DFT results

Crystal	Symmetry	Theory	Formation energy [eV/atom]
Cs2H(SH)	Amm2	DFT-r2SCAN	-0.64